harmonic phonons (r2SCAN+U+rVV10, with PBEsol+U's Born charges) run on NiSb2O4 (P42/mbc) finished: lowest optical phonon at Γ (negative if imaginary) by r2SCAN+U = 51 cm⁻¹, highest phonon at Γ without the LO shift by r2SCAN+U = 746 cm⁻¹, lowest phonon among the waves that double the cell (negative if imaginary) by r2SCAN+U = 25 cm⁻¹, most imaginary phonon (negative, or 0 if there is none) by r2SCAN+U = 0 cm⁻¹, top of the phonon spectrum by r2SCAN+U = 746 cm⁻¹, mean phonon frequency by r2SCAN+U = 325 cm⁻¹
harmonic phonons (r2SCAN+U, with PBEsol+U's Born charges) run on orthorhombic BFO finished: lowest optical phonon at Γ (negative if imaginary) by r2SCAN+U = -24 cm⁻¹, highest phonon at Γ without the LO shift by r2SCAN+U = 616 cm⁻¹, lowest phonon among the waves that double the cell (negative if imaginary) by r2SCAN+U = -40 cm⁻¹, most imaginary phonon (negative, or 0 if there is none) by r2SCAN+U = -40 cm⁻¹, top of the phonon spectrum by r2SCAN+U = 617 cm⁻¹; vs expt.: BiFeO3 (rhombohedral R3c): highest zone-centre phonon = 525 cm⁻¹ (bulk sample, E mode, Raman spectroscopy)